Task: estimate the r²SCAN result for an interstitial I atom in RhSi in Pnma, orthorhombic (ground-state site, kick-out geometry with I on the Si site, I neighbors: 6 Rh and 4 Si, matrix Si shifted off-lattice).
Answer: lowest of the three local vibrational mode energies of I (host atoms fixed) 20 meV, second-lowest of the three local vibrational mode energies of I (host atoms fixed) 23 meV and highest vibrational mode energy ħω of I (host atoms fixed) 24 meV